Simulation summary

ordered Cs<sub>0.2</sub>Rb<sub>0.8</sub>I in R-3m, no. 166, (11-20)-oriented surface, 5.2 Å thick film by r²SCAN → VBM depth below vacuum 5.64 eV
Y2SnC in R-3m, neutral Sn vacancy, 28-atom cell, from the pure elements by HSE (remark: doubtful: it includes the strain energy of another functional's geometry) → E<sub>form</sub> 1.83 eV
GaZnZr<sub>4</sub> in I422, no. 97, Al on the Ga site, 1 in every 4 substituted by PET-OMAD-S (machine-learned potential) → substitutional energy 0.62 eV
Mg<sub>2</sub>CaS<sub>3</sub> in P-3m1, no. 164, (10-10)-oriented surface, 9.8 Å thick film by HSE → calculated electronic band gap 1.68 eV
Sc4RhPd2Ga in R-3m by HSEsol → DOS near E<sub>F</sub> (about ±0.4 eV) 0.423 states/eV per atom
Hg<sub>2</sub>BeTe<sub>3</sub> in P3m1, no. 156, neutral Hg vacancy defect (site 1 of 4), calculated in a cell of 36 atoms by r2SCAN0 → calculated E<sub>gap</sub> (HOMO-LUMO) 0.000 eV, highest spin magnetic moment among all atomic sites 0.055 Bohr magnetons
ordered Zn<sub>0.1</sub>Cd<sub>0.1</sub>Hg<sub>0.8</sub>S<sub>0.4</sub>Se<sub>0.6</sub> in C222, no. 21 by SevenNet-l3i5+D3(BJ) (machine-learned potential) → frequency of the highest optical mode at Γ in the computed cell 275.7 cm^-1, excess enthalpy over a mechanical mixture of I-4m2 CdHg<sub>4</sub>S<sub>2</sub>Se<sub>3</sub> and I-4m2 ZnHg<sub>4</sub>S<sub>2</sub>Se<sub>3</sub> -2.861 meV atom⁻¹
CaTi2O4-type Al<sub>2</sub>MgO<sub>4</sub>, Zr on the Mg site, 1 in every 6 substituted by SCAN+rVV10 → total spin moment per cell 1.957 Bohr magnetons, highest spin magnetic moment among all atomic sites 1.246 Bohr magnetons
PdNbTi<sub>2</sub> in P4/mmm, no. 123, neutral Nb-on-Ti antisite defect, 32-atom cell, μ<sub>i</sub> = μ<sub>i</sub>(pure element) by HSE (remark: doubtful: it includes the strain energy of another functional's geometry) → E<sub>form</sub> 0.27 eV
WV<sub>8</sub> in I4/mmm, no. 139 by r²SCAN → atomic volume 13.5 A^3/atom
ZnTlCl<sub>3</sub> in C2/m, no. 12, (001)-oriented surface, 9.7 Å thick film by HSE → surface energy per unit area 0.04 J/m^2
Au<sub>3</sub>PdZr<sub>2</sub> in P4mm, no. 99, neutral Pd-on-Au antisite defect (next to 5 Au and 5 Zr), calculated in a cell of 24 atoms by r²SCAN → DOS near E<sub>F</sub> (about ±0.4 eV) 0.383 states/eV per atom